Compound & Symmetry & Case & Theory & Remark & WF [eV] \\
\hline
PdPtSe$_{2}$Te$_{2}$ & P2$_{1}$/c & (010) surface plane, 13.0 Å film & HSE06 & - & 5.04 \\
Cu$_{2}$LaMg & - & thin (10$\bar{1}$0)-oriented layer, about 8 Å thick, with Co for the outermost Cu & PBEsol & - & 3.08 \\
Be2Re & P63/mmc & (10-10) surface, 3.8 Å film & PBEsol & - & 4.78 \\
NbNi$_{4}$ & Imma & (001) surface plane, 12.2 Å film & r2SCAN+rVV10 & - & 4.88 \\
TiNb2CN2 & I4/mmm & (110) surface, 8.7 Å film & HSE06 & - & 2.98 \\
Cu$_{5}$GePd$_{6}$ & - & thin (010)-oriented layer, about 13 Å thick (on the ordered crystal's own axes), with Pt for the outermost Cu & PBEsol & - & 5.63 \\
ThCr2Si2-type GdIr$_{2}$Si$_{2}$ & - & (100) surface plane, 4.0 Å film & PBEsol+SOC & not the ground state & 4.50 \\
C$_{4}$MoW$_{3}$ & Imm2 & (100) surface plane, 7.2 Å film & MVS & - & 4.57 \\
AsTiV & P4/nmm & (100) surface plane, 10.6 Å film & PBEsol & - & 4.04 \\
LaPd4Sn2 & I4/mcm & (101) surface, 8.8 Å film & PBEsol & - & 4.11 \\
Au$_{4}$Nb & I4/m & (110) surface plane, 4.5 Å film & PBEsol & - & 4.98 \\
La3Zn2Sn2 & Immm & (010) surface, 9.0 Å film & r2SCAN+SOC & - & 3.18 \\
ScSi & Pnma & (001) surface plane, 7.9 Å film & TASK & - & 3.58 \\
Au$_{2}$Yb & I4/mmm & (110) surface plane, 5.2 Å film & HSE06 & - & 3.27 \\
Rh$_{2}$Ta & - & thin (001)-oriented layer, about 12 Å thick & mBEEF & - & 4.08 \\
AuCu$_{2}$Zn & I$\bar{4}$m2 & (100) surface plane, 5.6 Å film & optB88-vdW & - & 4.82 \\
Fe$_{7}$Si & I4/mmm & (100) surface plane, 7.9 Å film & PBEsol & - & 5.03 \\
Hf$_{5}$Ru$_{6}$Ta & Immm & (001) surface plane, 6.8 Å film & r2SCAN+SOC & - & 4.41 \\
Au5CuSn6 & P-31m & (10-10) surface, 6.4 Å film & LDA & - & 4.57 \\
Al$_{4}$ScY$_{5}$ & P4/mmm & (110) surface plane, 7.5 Å film & BEEF-vdW & - & 3.70 \\
Mo$_{8}$V$_{3}$ & C2/m & (100) surface plane, 14.1 Å film & r2SCAN+SOC & - & 4.32 \\
FePt$_{2}$ & I4/mmm & (001) surface plane, 11.3 Å film & LDA & - & 5.30 \\
AgAuCaPd & I$\bar{4}$m2 & (100) surface plane, 4.2 Å film & HSE06 & - & 3.45 \\
BiGa$_{3}$ & P6$_{3}$/mmc & (10$\bar{1}$0) surface plane, 11.4 Å film & OFR2 & - & 4.12 \\